DFT results

[r²SCAN] orthorhombic MgZr3O [Cmcm]: Im ε_inter at ħω = 0.5 eV = 33, Im ε_inter at ħω = 0.75 eV = 28, Im ε_inter at ħω = 1 eV = 31, Im ε_inter at ħω = 1.25 eV = 30, Im ε_inter at ħω = 1.5 eV = 26, Im ε_inter at ħω = 2 eV = 22
[r²SCAN] tetragonal HfTa4Mo5 [P4/mmm]: Im ε_inter at ħω = 3 eV = 18, Im ε_inter at ħω = 5 eV = 16
[r²SCAN] La3Ru2Ge7 [Cmmm]: Im ε_inter at ħω = 3 eV = 13, Im ε_inter at ħω = 5 eV = 10
[r²SCAN] tetragonal Ta3Mo3N4 [P4mm]: Im ε_inter at ħω = 0.5 eV = 33, Im ε_inter at ħω = 0.75 eV = 27, Im ε_inter at ħω = 1 eV = 27, Im ε_inter at ħω = 1.25 eV = 24, Im ε_inter at ħω = 1.5 eV = 23, Im ε_inter at ħω = 2 eV = 17
[r²SCAN] Nb2CrMn [P4/mmm]: Im ε_inter at ħω = 0.5 eV = 27, Im ε_inter at ħω = 0.75 eV = 29, Im ε_inter at ħω = 1 eV = 24, Im ε_inter at ħω = 1.25 eV = 25, Im ε_inter at ħω = 1.5 eV = 27, Im ε_inter at ħω = 2 eV = 31
[r²SCAN] orthorhombic GdRuC2 [Cmcm]: Im ε_inter at ħω = 0.5 eV = 15, Im ε_inter at ħω = 0.75 eV = 17, Im ε_inter at ħω = 1 eV = 19, Im ε_inter at ħω = 1.25 eV = 23, Im ε_inter at ħω = 1.5 eV = 24, Im ε_inter at ħω = 2 eV = 17
[r²SCAN] hexagonal MgGa5 [P-62m]: Im ε_inter at ħω = 3 eV = 3.9, Im ε_inter at ħω = 5 eV = 0.94
[r²SCAN] Ag4AuZn [Amm2]: Im ε_inter at ħω = 0.5 eV = 119, Im ε_inter at ħω = 0.75 eV = 42, Im ε_inter at ħω = 1 eV = 32, Im ε_inter at ħω = 1.25 eV = 23, Im ε_inter at ħω = 1.5 eV = 13, Im ε_inter at ħω = 2 eV = 4.7
[r²SCAN] monoclinic BiRhTe [P21/c]: Im ε_inter at ħω = 0.5 eV = 6.8, Im ε_inter at ħω = 0.75 eV = 12, Im ε_inter at ħω = 1 eV = 20, Im ε_inter at ħω = 1.25 eV = 23, Im ε_inter at ħω = 1.5 eV = 23, Im ε_inter at ħω = 2 eV = 26
[r2SCAN+rVV10] orthorhombic Ba2InO [Cmcm]: Im ε_inter at ħω = 3 eV = 4.6, Im ε_inter at ħω = 5 eV = 5.6
[r²SCAN] tetragonal Ca2Pd4Ge3Sb [P-4m2]: Im ε_inter at ħω = 3 eV = 5.0, Im ε_inter at ħω = 5 eV = 7.4
[r²SCAN] FeGaAl [Pmmm]: Im ε_inter at ħω = 0.5 eV = 41, Im ε_inter at ħω = 0.75 eV = 33, Im ε_inter at ħω = 1 eV = 28, Im ε_inter at ħω = 1.25 eV = 25, Im ε_inter at ħω = 1.5 eV = 21, Im ε_inter at ħω = 2 eV = 19
[r²SCAN] cubic ScTaRuIr [F-43m]: Im ε_inter at ħω = 3 eV = 20, Im ε_inter at ħω = 5 eV = 15
[r²SCAN] tetragonal BaPtGeSi2 [I4mm]: Im ε_inter at ħω = 0.5 eV = 68, Im ε_inter at ħω = 0.75 eV = 39, Im ε_inter at ħω = 1 eV = 33, Im ε_inter at ħω = 1.25 eV = 27, Im ε_inter at ħω = 1.5 eV = 16, Im ε_inter at ħω = 2 eV = 12
[r²SCAN] tetragonal HfZr2Ru5B2 [P4/mbm]: Im ε_inter at ħω = 3 eV = 25, Im ε_inter at ħω = 5 eV = 14
[r²SCAN] tetragonal La2H5 [I41/amd]: Im ε_inter at ħω = 0.5 eV = 9.3, Im ε_inter at ħω = 0.75 eV = 1.1, Im ε_inter at ħω = 1 eV = 4.1, Im ε_inter at ħω = 1.25 eV = 5.8, Im ε_inter at ħω = 1.5 eV = 7.6, Im ε_inter at ħω = 2 eV = 3.0